| Formula | System | Functional | Remark | Net spin on all the Ag atoms [electrons] | Net spin on all the O atoms [electrons] | Net spin on all the Si atoms [electrons] |
|---|---|---|---|---|---|---|
| low quartz (silica) | interstitial Ag atom, 0 charge state, S = 1/2, symmetry close to C2 | HSE06 | this charge is never the stable one | 0.35 | 0.46 | 0.19 |